Computed values

We ran r²SCAN on Mg₆O₈Sn (Fm-3m, #225) and found that its position of the strongest Raman peak is 637 cm-1, its strongest Raman peak area as % of total spectral area is 88, its Raman scattering efficiency S of the strongest mode is 86 ×10⁻⁹ per cm per sr, its Raman efficiency (total) is 98 ×10⁻⁹ per cm per sr and its ⟨ε_∞⟩ is 3.08.
We ran r²SCAN on AgPS3 (C2/m) and found that its position of the strongest Raman peak is 418 cm-1, its strongest Raman peak area as % of total spectral area is 44, its Raman scattering efficiency S of the strongest mode is 3900 ×10⁻⁹ per cm per sr, its Raman efficiency (total) is 8900 ×10⁻⁹ per cm per sr and its ⟨ε_∞⟩ is 5.71.
When MgGeP₂ (magnesium germanium phosphide) (I-42d, #122) is calculated with r²SCAN, the position of the strongest Raman peak is 155 cm-1, the strongest Raman peak area as % of total spectral area is 33, the Raman scattering efficiency S of the strongest mode is 1000 ×10⁻⁹ per cm per sr, the Raman efficiency (total) is 3000 ×10⁻⁹ per cm per sr and the ⟨ε_∞⟩ is 8.38.
When cubic Laves phase CaNi₂ is calculated with r²SCAN, the position of the strongest Raman peak is 236 cm-1.
When takedaite (calcium orthoborate) is calculated with r²SCAN, the position of the strongest Raman peak is 933 cm-1, the strongest Raman peak area as % of total spectral area is 26, the Raman scattering efficiency S of the strongest mode is 21 ×10⁻⁹ per cm per sr, the Raman efficiency (total) is 78 ×10⁻⁹ per cm per sr and the ⟨ε_∞⟩ is 3.01.
We ran r2SCAN+rVV10 and r2SCAN on AsS₃Y (Ama2, #40) and found that its position of the strongest Raman peak is 316 cm-1, its strongest Raman peak area as % of total spectral area is 35, its Raman scattering efficiency S of the strongest mode is 15000 ×10⁻⁹ per cm per sr, its Raman efficiency (total) is 43000 ×10⁻⁹ per cm per sr and its ⟨ε_∞⟩ is 5.82.
We ran r²SCAN on BaBPO₅ (barium borophosphate) (P3₂21, #154) and found that its position of the strongest Raman peak is 1100 cm-1, its strongest Raman peak area as % of total spectral area is 15, its Raman scattering efficiency S of the strongest mode is 18 ×10⁻⁹ per cm per sr, its Raman efficiency (total) is 120 ×10⁻⁹ per cm per sr and its ⟨ε_∞⟩ is 2.76.
When ZnInGaTe2Se2 (P1) is calculated with r2SCAN+rVV10 and r2SCAN, the position of the strongest Raman peak is 119 cm-1, the strongest Raman peak area as % of total spectral area is 40, the Raman scattering efficiency S of the strongest mode is 5500 ×10⁻⁹ per cm per sr, the Raman efficiency (total) is 14000 ×10⁻⁹ per cm per sr and the ⟨ε_∞⟩ is 7.80.
When CuAuGa2O4 (P-6m2) is calculated with r²SCAN, the position of the strongest Raman peak is 671 cm-1, the strongest Raman peak area as % of total spectral area is 68, the Raman scattering efficiency S of the strongest mode is 210 ×10⁻⁹ per cm per sr, the Raman efficiency (total) is 300 ×10⁻⁹ per cm per sr and the ⟨ε_∞⟩ is 6.48.
When Dy2Be2GeO7 (P-421m) is calculated with r²SCAN, the position of the strongest Raman peak is 857 cm-1, the strongest Raman peak area as % of total spectral area is 32, the Raman scattering efficiency S of the strongest mode is 56 ×10⁻⁹ per cm per sr, the Raman efficiency (total) is 180 ×10⁻⁹ per cm per sr and the ⟨ε_∞⟩ is 3.55.
When InS (P-6m2) is calculated with r2SCAN+rVV10 and r2SCAN, the position of the strongest Raman peak is 144 cm-1, the strongest Raman peak area as % of total spectral area is 63, the Raman scattering efficiency S of the strongest mode is 4600 ×10⁻⁹ per cm per sr, the Raman efficiency (total) is 7300 ×10⁻⁹ per cm per sr and the ⟨ε_∞⟩ is 6.25.
We ran r2SCAN+rVV10 and r2SCAN on AsSe2 (C2) and found that its position of the strongest Raman peak is 108 cm-1, its strongest Raman peak area as % of total spectral area is 18, its Raman scattering efficiency S of the strongest mode is 16000 ×10⁻⁹ per cm per sr, its Raman efficiency (total) is 89000 ×10⁻⁹ per cm per sr and its ⟨ε_∞⟩ is 10.05.